r²SCAN, on the structure from r²SCANh predicts that TlTbZnTe3 in #63 has an electronic permittivity in r2SCAN of 8.49. r²SCAN, on the structure from r²SCAN+rVV10 predicts that Sn3WO6 in P63 has an electronic permittivity in r2SCAN of 6.09. r²SCAN, on the structure from HSE06 gives Sr2Bi4Ti5O18 in #1 an electronic permittivity in r2SCAN of 5.68. r²SCAN, on the structure from HSE06 gives SrZnO2 in #62 an electronic permittivity in r2SCAN of 3.88. r²SCAN, on the structure from B3LYP predicts that MgBeSn2As4 in #82 has an electronic permittivity in r2SCAN of 11.49. r²SCAN, on the structure from r²SCANh gives ordered MgTe0.25Se0.5S0.25 in #31 an electronic permittivity in r2SCAN of 4.37. r²SCAN, on the structure from r²SCAN+rVV10 predicts that ordered GeTe0.5S0.5 in #11 has an electronic permittivity in r2SCAN of 15.01. r²SCAN, on the structure from HSE06 gives ferroelectric LiTaO3 an electronic permittivity in r2SCAN of 4.62. Measurements on it find an electronic permittivity of 4.5 (single crystal, in the basal plane, 300 K, infrared reflectivity fit). r²SCAN, on the structure from HSEsol predicts that CaGe3Se4 in #160 has an electronic permittivity in r2SCAN of 16.82.